CsI$_{2}$Br (Pnma, no. 62) was studied in r²SCAN+rVV10 shifted to the HSE06 gap, where its refractive index along the a axis at 589 nm equals 2.85, its index of refraction along b at a wavelength of 589 nm equals 1.79 and its refractive index along the c axis at 589 nm equals 2.47. Within r²SCAN, Y2AgAu2 (P4/mbm) is found to have a formation energy of -0.74 eV atom⁻¹.